First-principles data

monoclinic NiYLaS5 (C2/m) by r2SCAN+rVV10 => maximum local magnetic moment 1.31 μB, Js 0.00 T, E(lowest non-FM order) − E(FM) -69 meV per magnetic atom
tavorite-type lithium vanadium fluorophosphate by r2SCAN+U (remark: the magnetic order is undecided) => magnetization M 0.25 Bohr magnetons per atom
monoclinic TaAgS3 (Cc) by G0W0 with spin-orbit coupling => theoretical E_gap 1.50 eV
rhombohedral Co2CuO3 (R3m) by r2SCAN+U => maximum local magnetic moment 2.34 μB, Js 0.00 T, E(lowest non-FM order) − E(FM) -102 meV per magnetic atom
monoclinic Ni2SbTe6 (C2/m), nonmagnetic calculation by r2SCAN+rVV10 => D_calc 7.26 g/cm³, energy of cohesion 3.22 eV/atom, D(EF) 0.381 per eV per atom
trigonal SnPdFe2 (P3m1) by r2SCAN (remark: the magnetic order is undecided) => magnetization M 0.00 Bohr magnetons per atom
orthorhombic Cr2Ge (Pmmn) by r2SCAN => magnetization M 0.00 Bohr magnetons per atom
CaSeO4 (Pbcn) by r2SCAN => bulk modulus K 104 GPa
monoclinic CrGa6FeO12 (C2/c) by r2SCAN+U => maximum local magnetic moment 3.77 μB, Js 0.00 T, E(lowest non-FM order) − E(FM) -37 meV per magnetic atom
FeCrTe5 (Cmcm) by r2SCAN+rVV10 => volume per atom 28.2 A^3/atom
cubic InMnPd2 (Fm-3m), (331) face by r2SCAN => specific surface energy 1.32 J/m²
orthorhombic Be2GeON2 (Cmc21) by r2SCAN => theoretical minimum vertical gap between the valence and conduction bands 4.36 eV